Ni$_2$Al$_3$ (space group No. 164), random distribution of Cl on the Ni sublattice, 15% of Ni sites, equivalent to 6.0 per 100 total lattice sites by GGA-PBEsol (remark: the lattice partly rebuilt itself on relaxing) → shortest distance from Cl to the nearest Cl 2.88 Å, shortest distance from Cl to the nearest Ni 2.34 Å, shortest distance from Cl to the nearest Al 2.16 Å, shortest distance from Ni to the nearest Ni 2.56 Å, shortest distance from Ni to the nearest Al 2.24 Å, shortest distance from Al to the nearest Al 2.44 Å